Simulation summary

## PbCdSSe in Cm, #8
rSCAN results
directionally averaged hole effective mass (harmonic mean): 0.724 m0

## Al4PAsSb2 in Pm, #6
PBE results
directionally averaged hole effective mass (harmonic mean): 0.330 m0

## ZrSnSe4 in I-4, #82
PBE results
remark: doubtful
directionally averaged hole effective mass (harmonic mean): 0.932 m0

## V2Cd2O7 in Fd-3m, #227
PBEsol results
remark: doubtful
directionally averaged hole effective mass (harmonic mean): 0.890 m0